Calculated properties

zinc-blende ZnS [F-43m], Br substituting for S, 1 in 16 by PBEsol (remark: doubtful) → substitution energy E<sub>sub</sub> 2.0 eV
AgCuIn<sub>2</sub>Te<sub>4</sub> [I-4, #82], Cd atom occupying an In lattice site (Cd<sub>In</sub>) (site 1 of 2), 1 out of 8 by PBE → substitution energy E<sub>sub</sub> 0.2 eV